Compound, Symmetry, Method, Mean linear thermal expansivity at T = 300 K from fully quasi-harmonic HSE06 phonons [ppm/K]
Ca2MgMoO6, #14, fully quasi-harmonic phonons in HSE06 (with r²SCAN's k-mesh correction), 11.0